Crystal & Space group & System & Theory & Result \\
\hline
(100) Al3 N4 Ti1 surface & Pm-3m, no. 221 & - & PBEsol & surface energy 1.5 J/m² \\
(11-20) WZ InP surface & - & sites: 1 & RPA, on RPBE's structures & adsorption energy of H in the RPA 0.57 eV \\
Bi3 In1 Te6 & R3m, no. 160 & - & r²SCAN+rVV10 & bulk modulus 30 GPa \\
Ag1 Cu7 P16 & P1, no. 1 & - & r²SCAN & net moment 0.0 μB per atom \\